First-principles data

We ran r²SCAN+SOC on Ba₈SbP₃ (Amm2) (remark: doubtful: the cell and its end members may not have kept one structure) and found that its mixing enthalpy with respect to I4/mmm Ba₂Sb and I4/mmm Ba₂P is 17.03 meV per atom.